crystal & case & method & remark & shortest bond from adsorbate H to surface Si [Å] \\
\hline
adsorbed H on PF$_3$-precovered (4.4 nm⁻²) Si-terminated PtSi(011) (cell axes ordered b < a < c) & lateral cell area: 1.58 nm² & rev-vdW-DF2 & the surface itself rearranges; the layer rearranges into a lower form than its reference; the layer has a lower arrangement that the search missed; the search may have missed a lower arrangement of the layer & 1.50 \\